{"formula": "NiAs-type barium oxide", "case": "ε_biax = -1% in the (11-20) plane", "xc": "HSE06", "strain normal to the (11-20) plane [%]": 0.887}
{"formula": "MgZn3Se3Te", "sg": "P3m1", "case": "ε_biax = +0.5% in the (11-20) plane", "xc": "HSE06", "strain normal to the (11-20) plane [%]": -0.407}
{"formula": "ScZrN", "sg": "P-6m2", "case": "-0.75% biaxial strain in the (11-20) plane", "xc": "r²SCAN", "strain normal to the (11-20) plane [%]": 0.328}
{"formula": "CdZn3O4", "sg": "R3m", "case": "ε_biax = -2.4% in the (11-20) plane", "xc": "HSE06", "strain normal to the (11-20) plane [%]": 2.582}
{"formula": "BaCaAg2As2", "sg": "P-3m1", "case": "ε_biax = +2% in the (11-20) plane", "xc": "r²SCAN", "strain normal to the (11-20) plane [%]": -1.138}
{"formula": "Ti2CuAg3", "sg": "P-6m2", "case": "ε_biax = -0.75% in the (11-20) plane", "xc": "r²SCAN", "strain normal to the (11-20) plane [%]": 0.611}
{"formula": "InGa3As2Sb2", "sg": "R3m", "case": "ε_biax = +3% in the (11-20) plane", "xc": "r²SCAN", "strain normal to the (11-20) plane [%]": -1.716}
{"formula": "rhombohedral BiAlO3", "sg": "R3c", "case": "+0.8% biaxial strain in the (11-20) plane", "xc": "r²SCAN", "strain normal to the (11-20) plane [%]": -0.353}